Calculated properties

## CuLaY [Cmcm]
GGA-PBEsol results
bulk modulus B: 47 GPa

## GeSi6C7 [I-4m2]
r²SCAN results
remark: without LO-TO splitting
highest-frequency Γ mode without LO–TO splitting: 951 cm-1

## Hg3SbI3 [Pm]
r²SCAN results
crystallographic density Dx: 6.636 g/cc
⟨dNN⟩: 2.791 Å
lattice parameter along the a axis: 7.493 Å
b-axis length: 4.943 Å
c: 7.597 Å
β (conventional cell): 100.9 °

## In4BAs2PSb2 [Cm], -2.4% biaxial strain in the (001) plane
GGA-PBEsol results
cell volume per atom: 25.6 Å^3/atom